Calculated properties

Compound  System  Functional  Remark  Result
m-phase HfO2 with P21/c symmetry  film constrained in plane to the (111) net of the polar phase, biaxially strained by -2%, in its own energetically favored orientation  r²SCAN+rVV10  the monoclinic phase is strongly distorted  volume per cation site 34.14 Å³; mean in-plane stress (positive if tensile) -3.7 GPa
polar Pca2₁ HfO2 with cation-site Y and anion-site F fractions of 6.25% and 3.12% respectively  zero pressure, single Hf30Y2O62F2 SQS realization, uniform (no nucleation or domain walls) switching via Pbcm with through-plane O displacement past the cations  r²SCAN+rVV10  -  volume per cation site (at the transition state) 32.76 Å³; calculated band gap (at the transition state) 4.87 eV
zincblende GaN with 16.7% B cation substitution  fully relaxed Ga40B8N48 supercell, one special quasi-random structure  r²SCAN+rVV10  -  volume per cation site 20.50 Å³
rock salt AlN with Zn on 2.08% of the cation sites and O on 2.08% of the anion sites  stress-free, one quasi-random Al47ZnN47O cell  r²SCAN+rVV10  -  volume per cation site 16.48 Å³
polar orthorhombic (Pca21) HfO2 with Al on 12.5% of the cation sites, Ce on 6.25% of the cation sites and compensating vacancies on 3.12% of the O sites  stress-free, one quasi-random Hf26Al4Ce2O62 cell  r²SCAN+rVV10  -  volume per cation site 32.89 Å³; mean polar displacement of the anions from their fluorite sites 0.222 Å
orthorhombic Pca2_1 HfO2:Zr with Zr on 75% of cation sites and the dopants put into adjacent cation planes in turn, the planes normal to the polar phase's c axis  fully relaxed Zr24Hf8O64 supercell  r²SCAN+rVV10  -  volume per cation site 33.69 Å³; mean polar displacement of the anions from their fluorite sites 0.288 Å
gallium-doped tetragonal ZrO2 (space group P42/nmc) with Ga on 6.25% of its cation sites and compensating vacancies on 1.56% of its O sites  film constrained in plane to the (001) net of the polar phase, biaxially strained by -1%, own lowest-energy orientation, alloy modeled by one Zr30Ga2O63 SQS  r²SCAN+rVV10  -  volume per cation site 33.13 Å³; mean in-plane stress (positive if tensile) -2.7 GPa
Hf0.5Zr0.5O2 in space group Pca2₁ (No. 29)  (111) film, biaxial strain ε = -3%, one quasi-random cation arrangement in a Hf16Zr16O64 cell  r²SCAN+rVV10  -  volume per cation site 32.33 Å³; mean polar displacement of the anions from their fluorite sites 0.306 Å; mean in-plane stress (positive if tensile) -13.8 GPa
polar orthorhombic (Pca21) HfO2 with Mg on 3.12% of the cation sites and compensating vacancies on 1.56% of the O sites  (111) film at -2% biaxial strain, one quasi-random Hf31MgO63 cell, uniform polarization reversal through the tetragonal structure  r²SCAN+rVV10  -  volume per cation site (at the transition state) 32.83 Å³; calculated band gap (at the transition state) 4.55 eV
monoclinic ZrO2 (P21/c) with uncompensated O vacancies on 3.12% of O sites  clamping: polar-phase (001) plane at -2% biaxial strain, orientation: lowest in energy for this phase, cell: Zr32O62  r²SCAN+rVV10  -  volume per cation site 33.94 Å³; mean in-plane stress (positive if tensile) -9.2 GPa
orthorhombic Pca2_1 ZrO2 with Gd and Ce on 6.25% and 3.12% of the cation sites and compensating V_O on 1.56% of the O sites  fully relaxed Zr29Gd2CeO63 supercell, one special quasi-random structure  r²SCAN+rVV10  -  volume per cation site 34.55 Å³; mean polar displacement of the anions from their fluorite sites 0.258 Å
ZnO in the NaCl (B1) structure containing 4.17% strontium on the metal sites  fully relaxed Zn46Sr2O48 supercell, one special quasi-random structure  r²SCAN+rVV10  -  volume per cation site 19.83 Å³
Y-doped m-Hf0.5Zr0.5O2 (P21/c), 12.5 cat% Y, with 3.12% compensating O vacancies  film constrained in plane to the (001) net of the polar phase, biaxially strained by 0%, own lowest-energy orientation, alloy modeled by one Hf14Zr14Y4O62 SQS  r²SCAN+rVV10  -  volume per cation site 35.06 Å³; mean in-plane stress (positive if tensile) -1.3 GPa
wurtzite AlN with Zn on 8.33% of the cation sites and Si on 8.33% of the cation sites  (0001) film at -2% biaxial strain, one quasi-random Al40Zn4Si4N48 cell, uniform polarization reversal through the layered hexagonal structure  r²SCAN+rVV10  -  volume per cation site (at the transition state) 18.56 Å³; c/a ratio (at the transition state) 1.528; calculated band gap (at the transition state) 3.76 eV
wurtzite GaN with Sc on 8.33% of the cation sites  (0001) film at -1% biaxial strain, one quasi-random Ga44Sc4N48 cell, uniform polarization reversal through the layered hexagonal structure  r²SCAN+rVV10  -  volume per cation site (at the transition state) 22.46 Å³; c/a ratio (at the transition state) 1.623; calculated band gap (at the transition state) 2.63 eV
polar orthorhombic (Pca21) Hf0.5Zr0.5O2 with Mg on 3.12% of the cation sites and compensating vacancies on 1.56% of the O sites  (111) film, biaxial strain ε = -1%, one quasi-random cation arrangement in a Zr16Hf15MgO63 cell  r²SCAN+rVV10  -  volume per cation site 33.16 Å³; mean polar displacement of the anions from their fluorite sites 0.279 Å; mean in-plane stress (positive if tensile) -3.5 GPa
zinc- and tin-codoped wurtzite AlN, with 4.17% and 4.17% of cation sites occupied, respectively  fully relaxed Al44Zn2Sn2N48 supercell, one special quasi-random structure  r²SCAN+rVV10  -  volume per cation site 21.20 Å³; c/a ratio 1.605; mean internal parameter u 0.3812
antipolar orthorhombic (Pbca) Hf0.5Zr0.5O2 with Ce on 6.25% of the cation sites  clamped to the polar phase's (001) plane at +1% biaxial strain, in its own lowest orientation, one quasi-random Hf15Zr15Ce2O64 cell  r²SCAN+rVV10  -  volume per cation site 34.08 Å³; mean in-plane stress (positive if tensile) 3.6 GPa
La-doped wurtzite Ga0.75Sc0.25N with La on 2.08% of cation sites  zero external stress, single Ga35Sc12LaN48 SQS cell, concerted ferroelectric switching via layered hexagonal geometry  r²SCAN+rVV10  -  volume per cation site (at the transition state) 23.46 Å³; c/a ratio (at the transition state) 1.336; calculated band gap (at the transition state) 1.88 eV
planar-constrained hexagonal h-AlN with 12.5% of the cations replaced by Mg and 12.5% by Si  fully relaxed Al36Mg6Si6N48 supercell, one special quasi-random structure  r²SCAN+rVV10  -  volume per cation site 19.52 Å³; c/a ratio 1.253
orthorhombic Pca2_1 HfO2 with Al and Gd on 3.12% and 3.12% of the cation sites and compensating V_O on 1.56% of the O sites  fully relaxed Hf30AlGdO63 supercell, one special quasi-random structure  r²SCAN+rVV10  -  volume per cation site 33.37 Å³; mean polar displacement of the anions from their fluorite sites 0.256 Å
ZrO2 in space group Pca2₁ (No. 29)  biaxial strain -2% in the (111) film plane, domain-wall-free switching along the path that swaps polar and spacer layers  r²SCAN+rVV10  -  volume per cation site (at the transition state) 33.55 Å³; calculated band gap (at the transition state) 4.64 eV
yttrium- and scandium-doped HfO2 in the nonpolar Pbcn o-phase (6.25% and 6.25% of cation sites, respectively) with a compensating oxygen deficiency of 3.12% of the O sites  fully relaxed Hf28Y2Sc2O62 supercell, one special quasi-random structure  r²SCAN+rVV10  -  volume per cation site 36.32 Å³
antipolar orthorhombic (Pbca) ZrO2 with Ca on 3.12% of the cation sites and Mo on 3.12% of the cation sites  stress-free, one quasi-random Zr30CaMoO64 cell  r²SCAN+rVV10  -  volume per cation site 33.68 Å³
zinc blende Al0.67Sc0.33N with In on 2.08% of the cation sites  stress-free, one quasi-random Al31Sc16InN48 cell  r²SCAN+rVV10  -  volume per cation site 23.44 Å³
tetragonal (P42/nmc) ZrO2 with Ce on 3.12% of the cation sites  stress-free, one quasi-random Zr31CeO64 cell  r²SCAN+rVV10  -  volume per cation site 33.78 Å³
Sc-doped wurtzite GaN with Sc on 50% of cation sites  film orientation (0001), +3% biaxial strain, single quasi-random Ga24Sc24N48 supercell, lowest unconstrained path located for switching 48 formula units  r²SCAN+rVV10  -  volume per cation site (at the transition state) 24.90 Å³; c/a ratio (at the transition state) 1.359; calculated band gap (at the transition state) 1.88 eV
Ti-substituted Hf0.5Zr0.5O2 with the tetragonal P42/nmc structure and an Ti cation fraction of 6.25%  film constrained in plane to the (111) net of the polar phase, biaxially strained by +1%, own lowest-energy orientation, alloy modeled by one Hf15Zr15Ti2O64 SQS  r²SCAN+rVV10  the tetragonal cell is distorted, and is tetragonal only on average  volume per cation site 33.35 Å³; mean in-plane stress (positive if tensile) -0.5 GPa
ZB GaN containing 16.7% beryllium and 16.7% tin (cation basis)  fully relaxed Ga32Be8Sn8N48 supercell, one special quasi-random structure  r²SCAN+rVV10  -  volume per cation site 22.49 Å³
antipolar o-ZrO2 (Pbca) containing 6.25% Al and 6.25% Y on a cation basis plus compensating V_O on 3.12% of the O sublattice  fully relaxed Zr28Al2Y2O62 supercell, one special quasi-random structure  r²SCAN+rVV10  -  volume per cation site 33.56 Å³
planar-constrained hexagonal h-GaN with 16.7% of the cations replaced by Mg and 8.33% by Nb  fully relaxed Ga36Mg8Nb4N48 supercell, one special quasi-random structure  r²SCAN+rVV10  -  volume per cation site 22.57 Å³; c/a ratio 1.349
polar orthorhombic (Pca21) Hf0.5Zr0.5O2 with Lu on 6.25% of the cation sites and compensating vacancies on 1.56% of the O sites  (111) film at 0% biaxial strain, one quasi-random Hf15Zr15Lu2O63 cell  r²SCAN+rVV10  -  volume per cation site 33.77 Å³; mean polar displacement of the anions from their fluorite sites 0.272 Å; mean in-plane stress (positive if tensile) 0.2 GPa